## orthorhombic HfTi<sub>2</sub>VO<sub>8</sub> (Cmm2), neutral O vacancy (Vac<sub>O</sub>) (site 4 of 4), 24-atom cell
PBEsol results
DOS near E<sub>F</sub> (about ±0.4 eV): 0.316 states/eV per atom
spin polarization P close to the Fermi level: 81.04 %
M<sub>tot</sub> per cell: 4 μB
largest local magnetic moment (spin contribution): 1.203 μB

## monoclinic AgPTe<sub>3</sub> (C2/m)
PBE results
DOS near E<sub>F</sub> (about ±0.4 eV): 0.244 states/eV per atom

## Remeika phase La<sub>3</sub>Co<sub>4</sub>Sn<sub>13</sub>, neutral Sn-on-Co antisite (Sn<sub>Co</sub>), 40-atom cell
LDA results
DOS near E<sub>F</sub> (about ±0.4 eV): 0.456 states/eV per atom

## bcc W
PBE results
DOS near E<sub>F</sub> (about ±0.4 eV): 0.493 states/eV per atom

## rock-salt HfN
PBE results
DOS near E<sub>F</sub> (about ±0.4 eV): 0.305 states/eV per atom

## tetragonal Ti<sub>4</sub>Nb<sub>3</sub>Al<sub>9</sub> (P4/mmm)
PBEsol results
DOS near E<sub>F</sub> (about ±0.4 eV): 0.641 states/eV per atom

## hexagonal La<sub>2</sub>Al<sub>2</sub>I (P6<sub>3</sub>/mmc)
revPBE+D3(BJ) results
DOS near E<sub>F</sub> (about ±0.4 eV): 0.498 states/eV per atom

## rhombohedral AlBSb<sub>2</sub> (R3m)
r2SCAN+D4 results
DOS near E<sub>F</sub> (about ±0.4 eV): 0.046 states/eV per atom

## trigonal ScInAlAs<sub>3</sub> (P3m1)
PW91 results
DOS near E<sub>F</sub> (about ±0.4 eV): 0.278 states/eV per atom

## trigonal Ta<sub>2</sub>NbN<sub>3</sub> (P3), Hf atom occupying a Nb lattice site (Hf<sub>Nb</sub>) (3-fold site), 1 in 6
PBEsol results
DOS near E<sub>F</sub> (about ±0.4 eV): 0.092 states/eV per atom

## TaNbAl6 (C2/m), neutral Al vacancy (next to 8 Al, 2 Nb and 2 Ta), 24-atom cell
LDA results
DOS near E<sub>F</sub> (about ±0.4 eV): 0.364 states/eV per atom

## 4H-Ag, neutral single vacancy (V<sub>Ag</sub>) (site 1 of 2), 36-atom cell
WC results
remark: doubtful
DOS near E<sub>F</sub> (about ±0.4 eV): 0.284 states/eV per atom

## trigonal W<sub>2</sub>Ta<sub>2</sub>S<sub>3</sub>Se<sub>5</sub> (P3m1)
LDA results
DOS near E<sub>F</sub> (about ±0.4 eV): 0.374 states/eV per atom

## cubic RuNiAl<sub>2</sub> (Fm-3m), neutral Al-on-Ru antisite (Al<sub>Ru</sub>), 32-atom cell
PBEsol results
DOS near E<sub>F</sub> (about ±0.4 eV): 0.404 states/eV per atom

## monoclinic SrCa<sub>2</sub>Cu<sub>3</sub>O<sub>6</sub> (P2/m)
PBEsol results
DOS near E<sub>F</sub> (about ±0.4 eV): 0.205 states/eV per atom

## tetragonal Fe<sub>3</sub>O<sub>4</sub> (I4<sub>1</sub>/amd), Ni atom occupying a Fe lattice site (Ni<sub>Fe</sub>) (4-fold site), 1 in 12
PBEsol results
remark: not the ground state
DOS near E<sub>F</sub> (about ±0.4 eV): 0.869 states/eV per atom
spin polarization P close to the Fermi level: -90.21 %
M<sub>tot</sub> per cell: 22 μB
largest local magnetic moment (spin contribution): 3.374 μB

## trigonal Hf<sub>3</sub>CN<sub>2</sub> (P-3m1), Zr atom occupying a Hf lattice site (Zr<sub>Hf</sub>) (next to 6 N), under +0.8% of biaxial strain in the (0001) plane ({111} on the underlying cubic axes), 8.33% Zr
LDA results
DOS near E<sub>F</sub> (about ±0.4 eV): 0.281 states/eV per atom

## cubic Cs<sub>2</sub>CuF<sub>6</sub> (Fm-3m)
LDA results
remark: doubtful: the average over energy may be far from the value at the Fermi level itself, and can even change the other way
DOS near E<sub>F</sub> (about ±0.4 eV): 0.323 states/eV per atom
spin polarization P close to the Fermi level: 92.57 %

## trigonal WMo<sub>3</sub>N<sub>4</sub> (P-3m1), neutral N vacancy (V<sub>N</sub>) (next to 3 Mo and 3 W), 32-atom cell
PBEsol results
DOS near E<sub>F</sub> (about ±0.4 eV): 0.409 states/eV per atom

## orthorhombic PtSi (Pnma), Au substituting for Pt, 1 in 16
SCAN results
DOS near E<sub>F</sub> (about ±0.4 eV): 0.254 states/eV per atom

## cubic PtBi<sub>2</sub>
LDA results
DOS near E<sub>F</sub> (about ±0.4 eV): 0.415 states/eV per atom

## Be10HfZr (P6/mmm)
r²SCAN results
DOS near E<sub>F</sub> (about ±0.4 eV): 0.215 states/eV per atom
G<sub>H</sub>: 125.0 GPa
Young's modulus E in the Hill approximation: 284.8 GPa
c<sub>11</sub>: 266.7 GPa
c<sub>12</sub>: 84.64 GPa
c<sub>13</sub>: 48.39 GPa

## rhombohedral Co<sub>3</sub>SeSi<sub>2</sub>S (R3m), neutral Si-on-S antisite (Si<sub>S</sub>), 28-atom cell
PBEsol results
DOS near E<sub>F</sub> (about ±0.4 eV): 0.521 states/eV per atom

## AlB2-type HfB<sub>2</sub>, neutral Hf vacancy (V<sub>Hf</sub>), 24-atom cell
r²SCAN results
DOS near E<sub>F</sub> (about ±0.4 eV): 0.146 states/eV per atom

## YCl, S atom occupying a Cl lattice site (S<sub>Cl</sub>) in a sheet, 5.56% S
r²SCAN results
DOS near E<sub>F</sub> (about ±0.4 eV): 1.008 states/eV per atom

## TiS (P63/mmc)
PBEsol results
DOS near E<sub>F</sub> (about ±0.4 eV): 0.635 states/eV per atom

## GeSi4C4Sn (P3m1), neutral Si vacancy (site 1 of 4), 30-atom cell
GFN1-xTB (tight binding) results
DOS near E<sub>F</sub> (about ±0.4 eV): 0.074 states/eV per atom

## cubic ZrTi<sub>3</sub>N<sub>4</sub> (Pm-3m), Pb atom occupying a Zr lattice site (Pb<sub>Zr</sub>), 1 in 4
BLYP results
DOS near E<sub>F</sub> (about ±0.4 eV): 0.422 states/eV per atom

## trigonal HfZr<sub>2</sub>N<sub>3</sub> (P-3m1), Pb atom occupying a Zr lattice site (Pb<sub>Zr</sub>), 1 in 8
r²SCAN results
DOS near E<sub>F</sub> (about ±0.4 eV): 0.278 states/eV per atom

## orthorhombic CrB, neutral Cr-on-B antisite (Cr<sub>B</sub>), 24-atom cell
LDA results
DOS near E<sub>F</sub> (about ±0.4 eV): 0.686 states/eV per atom

## tetragonal CsAg<sub>4</sub>Se<sub>3</sub> (P4/mmm), Cl atom occupying a Se lattice site (Cl<sub>Se</sub>) (4-fold site), 1 in 12
vdW-DF-C09 results
DOS near E<sub>F</sub> (about ±0.4 eV): 0.311 states/eV per atom

## NiSi2 (Fm-3m)
r²SCAN results
DOS near E<sub>F</sub> (about ±0.4 eV): 0.265 states/eV per atom